DFT results

DFT (r2SCAN) gives cubic CaPdPtIn [F-43m] an interband ε_2 at 3 eV of 6.6 and an interband ε_2 at 5 eV of 4.5.

DFT (r2SCAN) gives orthorhombic YReB4 [Pbam] an interband ε_2 at 0.5 eV of 56, an interband ε_2 at 0.75 eV of 19, an interband ε_2 at 1 eV of 11, an interband ε_2 at 1.25 eV of 16, an interband ε_2 at 1.5 eV of 17 and an interband ε_2 at 2 eV of 15.

DFT (r2SCAN) gives monoclinic Ni8GaAs2 [C2/m] an interband ε_2 at 0.5 eV of 79, an interband ε_2 at 0.75 eV of 41, an interband ε_2 at 1 eV of 40, an interband ε_2 at 1.25 eV of 35, an interband ε_2 at 1.5 eV of 28 and an interband ε_2 at 2 eV of 19.

DFT (r2SCAN) gives orthorhombic Ca3Au4In4 [Immm] an interband ε_2 at 0.5 eV of 91, an interband ε_2 at 0.75 eV of 55, an interband ε_2 at 1 eV of 35, an interband ε_2 at 1.25 eV of 26, an interband ε_2 at 1.5 eV of 19 and an interband ε_2 at 2 eV of 13.

DFT (r2SCAN) predicts that fcc Sn has an interband ε_2 at 3 eV of 9.9 and an interband ε_2 at 5 eV of 1.3.

DFT (r2SCAN) predicts that orthorhombic SrNi5Ge3 [Cmcm] has an interband ε_2 at 3 eV of 8.1 and an interband ε_2 at 5 eV of 6.3.

DFT (r2SCAN) predicts that orthorhombic SrMgZnAl2 [Imm2] has an interband ε_2 at 3 eV of 17 and an interband ε_2 at 5 eV of 3.4.

DFT (r2SCAN) gives cubic Nb6NiIr [Pm-3] an interband ε_2 at 3 eV of 19 and an interband ε_2 at 5 eV of 12.

DFT (r2SCAN) predicts that NbPdSi [P21/m] has an interband ε_2 at 3 eV of 16 and an interband ε_2 at 5 eV of 9.5.

DFT (r2SCAN) gives cubic EuHg2In [Fm-3m] an interband ε_2 at 3 eV of 10 and an interband ε_2 at 5 eV of 3.3.

DFT (r2SCAN) predicts that tetragonal Sr2Pd4P3 [I-4m2] has an interband ε_2 at 0.5 eV of 22, an interband ε_2 at 0.75 eV of 28, an interband ε_2 at 1 eV of 25, an interband ε_2 at 1.25 eV of 16, an interband ε_2 at 1.5 eV of 16 and an interband ε_2 at 2 eV of 13.

DFT (r2SCAN) predicts that orthorhombic CoRhPt2 [Cmmm] has an interband ε_2 at 0.5 eV of 93, an interband ε_2 at 0.75 eV of 69, an interband ε_2 at 1 eV of 49, an interband ε_2 at 1.25 eV of 47, an interband ε_2 at 1.5 eV of 40 and an interband ε_2 at 2 eV of 26.